Computed values

According to a mean-field microkinetic model on optB88-vdW//rev-vdW-DF2 (worse than guessing on published processes), thermal ALD MoSi2 (substrate: hexagonal MoSi2(10-11), termination: Si, pulse order: MoOCl4, Si2H6) (doses: 10 Pa for 2 s then 100 Pa for 10 s, with 5 s purges) (remark: this model missed its lab check; some by-products' volatility is assumed; saturation is unsure, as dense layers rebuild the surface; a dose's limit may be the assumed depth at some temperatures) has a T_low of the atomic layer deposition window, scanned from 50 to 400 °C of 375 °C and an upper temperature limit of the ALD window (scanned from 50 to 400 °C) of 400 °C.
At the level of a mean-field microkinetic model on optB88-vdW//rev-vdW-DF2 (worse than guessing on published processes), three-step thermal ALD of Cu on the Cu(111) surface with sequential [CuCl]3, O2 and NH3 exposures (doses: 10 Pa for 2 s then 100 Pa for 10 s then 100 Pa for 10 s, with 5 s purges) (remark: this model missed its lab check; growth may be false or begin too cold, as the functionals may put it too far downhill; saturation is unsure, as dense layers rebuild the surface) shows a T_low of the atomic layer deposition window, scanned from 50 to 400 °C of 350 °C and an upper temperature limit of the ALD window (scanned from 50 to 400 °C) of 400 °C.
According to a mean-field microkinetic model on rev-vdW-DF2 (worse than guessing on published processes), thermal ALD of Ru on Ru(10-11) from Ru(cymene)(chd), then N2H4 (doses: 10 Pa for 2 s then 100 Pa for 10 s, with 5 s purges, chd: 1,3-cyclohexadiene, cymene: p-cymene) (remark: this model missed its lab check; the model has no sink for the precursor's carbon, so any that stays limits growth; rests on which adsorbates are assumed to crowd each other; the precursor may go on decomposing, so the real window may end far lower; the film may be impure) has a T_low of the atomic layer deposition window, scanned from 50 to 400 °C of 350 °C.